{"formula": "SrMn2O6", "sg": "P-31m", "xc": "r2SCAN+U", "saturation magnetization [T]": 0.41, "spin polarisation P(E_F) [%]": 100}